[r2SCAN+rVV10] pristine W(110), reaction OctSH → C8H17S* + H* (by C-H scission; OctSH = 1-octanethiol), 1.48 nm² surface unit cell (remark: crowded by its periodic images): Bader charge of the reacting W atom at the transition state = 0.28 e, Bader charge of the reacting C atom at the transition state = -0.25 e, Bader charge of the reacting H atom at the transition state = -0.19 e